DFT results

When Mo(CO)6* → Mo(CO)5* + CO* on Mo(110) precovered with 11.4 O atoms/nm² (1.75 nm² surface supercell) is calculated with harmonic transition-state theory on RPBE//rev-vdW-DF2 (remark: the layer has a lower arrangement that the search missed; the layer rearranges into a higher form than its reference, and a lower one may exist; may be too fast, as any rise to the separated fragments isn't counted), the log10 of the reaction probability per collision from the gas (300 °C, if the layer doesn't block it) is -27.0.